crystal & space group & system & functional & remark & substitution energy [eV] \\
\hline
ordered Hf$_{0.5}$Ti$_{0.5}$Si$_2$ & F222, orthorhombic & zirconium substitutional on hafnium (Zr$_{\mathrm{Hf}}$), 1 in 6 & PET-OMAD-S (machine-learned potential) & - & -0.10 \\
Ta$_5$Si$_3$ & Fmmm, orthorhombic & germanium substitutional on silicon (Ge$_{\mathrm{Si}}$) (10-fold site), 1 in 12 & optB88-vdW & doubtful: it includes the strain energy of another functional's geometry & 0.55 \\
ordered In$_{0.25}$Ga$_{0.75}$Se & P3m1, trigonal & bismuth substitutional on selenium (Bi$_{\mathrm{Se}}$) (site 4 of 4), 1 in 16 & r²SCAN+D3(BJ) & - & 2.29 \\
LiInAsCl & R3m, rhombohedral & selenium substitutional on chlorine (Se$_{\mathrm{Cl}}$), 1 in 7 & MACE-MPA-0+D3(BJ) (machine-learned potential) & - & 1.18 \\
ordered Sn$_{0.375}$Si$_{0.125}$Ge$_{0.5}$ & P$\bar{4}$3m, cubic & gallium substitutional on silicon (Ga$_{\mathrm{Si}}$), 1 in 4 & PET-OMat-S (machine-learned potential) & - & -0.32 \\
Nb$_6$SnPb & Pm$\bar{3}$, cubic & zinc substitutional on tin (Zn$_{\mathrm{Sn}}$), 1 in 4 & DFT (PBEsol) & - & 1.25 \\
Ga3AsSb2 & Imm2 & Si substituting for Ga (next to 2 As and 2 Sb), 1 in 15 & SevenNet-l3i5 (machine-learned potential) & - & 0.91 \\
R8 Ge & R$\bar{3}$, rhombohedral & substitutional aluminum dopant (Al$_{\mathrm{Ge}}$) (site 1 of 2), 1 in 32 & DFT (PBE) & - & 0.13 \\
ordered WSe$_{1.5}$Te$_{0.5}$ & P$\bar{3}$m1, trigonal & chlorine substitutional on selenium (Cl$_{\mathrm{Se}}$) (site 1 of 3), 1 in 18 & DFT (PBEsol) & doubtful: it includes the strain energy of another functional's geometry & 1.07 \\
Zn$_6$S$_2$Se$_3$Te & Pm, monoclinic & chlorine substitutional on selenium (Cl$_{\mathrm{Se}}$) (site 3 of 3), 1 in 6 & MACE-MPA-0+D3(BJ) (machine-learned potential) & - & 0.09 \\
GaAl2N3 & P3m1 & C substituting for N (site 5 of 6), 1 in 24 & SevenNet-l3i5 (machine-learned potential) & - & 3.38 \\
wurtzite AlP & P63mc & Ge substituting for P, 1 in 18 & DFT (PBE) & doubtful & 2.45 \\
Si$_5$C$_3$Ge$_2$ & Cm, monoclinic & phosphorus substitutional on silicon (P$_{\mathrm{Si}}$) (site 5 of 5), 1 in 15 & DFT (PBEsol) & - & 0.44 \\
ordered Bi$_2$S$_{1.5}$Te$_{1.5}$ & Cm, monoclinic & chlorine substitutional on sulfur (Cl$_{\mathrm{S}}$) (site 1 of 3), 1 in 9 & PBE+D3(BJ) & - & -0.13 \\
ScGeSbTe4 & R3m & Li substituting for Ge, 1 in 4 & SevenNet-l3i5 (machine-learned potential) & doubtful: it includes the strain energy of another functional's geometry & -0.88 \\
Pb$_3$ZrTi$_2$O$_9$ & P4mm, tetragonal & nitrogen substitutional on oxygen (N$_{\mathrm{O}}$) (site 6 of 6), 1 in 18 & DFT-LDA & doubtful: it includes the strain energy of another functional's geometry & 4.88 \\
Cd$_6$SSe$_5$ & Cm, monoclinic & tellurium substitutional on selenium (Te$_{\mathrm{Se}}$) (site 4 of 5), 1 in 15 & PBE+D4 & doubtful: it includes the strain energy of another functional's geometry & 0.49 \\
MnP-type IrSi & Pnma, orthorhombic & arsenic substitutional on silicon (As$_{\mathrm{Si}}$), 1 in 16 & DFT (r2SCAN) & doubtful: it includes the strain energy of another functional's geometry & 0.87 \\
MoSeTe & P$\bar{6}$m2, hexagonal & arsenic substitutional on selenium (As$_{\mathrm{Se}}$), 1 in 8 & DFT-LDA & doubtful: it includes the strain energy of another functional's geometry & 1.15 \\
rhombohedral BiFeO$_3$ & - & lanthanum substitutional on iron (La$_{\mathrm{Fe}}$), 1 in 6 & DFT (PBE) & doubtful & -3.85 \\
Ge3SSeTe & Cm & P substituting for Se, 1 in 4 & DFT-LDA & doubtful: it includes the strain energy of another functional's geometry & 0.65 \\
Zr$_2$CSe & R$\bar{3}$m, rhombohedral & hafnium substitutional on zirconium (Hf$_{\mathrm{Zr}}$), 1 in 14 & DFT (PBEsol) & - & 0.18 \\
Sr$_3$HfTi$_2$O$_9$ & Cmmm, orthorhombic & bismuth substitutional on titanium (Bi$_{\mathrm{Ti}}$), 1 in 4 & DFT (PBEsol) & doubtful & 8.12 \\
TaMoS$_4$ & P$\bar{6}$m2, hexagonal & iodine substitutional on sulfur (I$_{\mathrm{S}}$) (next to 3 Mo), 1 in 36 & DFT (r2SCAN) & doubtful: it includes the strain energy of another functional's geometry & 1.07 \\